Simulation summary

## PtTeSe2S2 in P1
RPA@r2SCAN results
remark: doubtful: it includes the strain energy of another functional's geometry
enthalpy of mixing ΔH_mix from the C2/m end members PtTeSe₄ and PtTeS₄: -1.930 meV/atom